gaseous PI3⁻, doublet, anion of: phosphorus triiodide / ωB97X-D3(BJ) / shortest P–I bond length (central atom to ligand): 2.434 angstrom / maximum P–I distance (central atom to ligand): 2.664 angstrom / narrowest I–P–I angle: 97 deg / maximum I-P-I angle: 144 deg